Computed values

DFT (PBEsol) predicts that W2RhCo5 in Amm2 (+2% biaxial strain in the (100) plane) has a density of states within about 0.2 eV of the Fermi level of 0.703 states/eV per atom, a spin polarisation near the Fermi level of -17.84 %, a largest spin moment on one atom of 0.437 μB and a mean in-plane stress, positive in tension of 10.76 GPa.

SCAN predicts that intermetallic Pt3Cu in No. 47 ([001] axis strained uniaxially by +2.4%) has a density of states within about 0.2 eV of the Fermi level of 1.314 states/eV per atom and a mean Fermi velocity of 2.906 10⁵ m/s.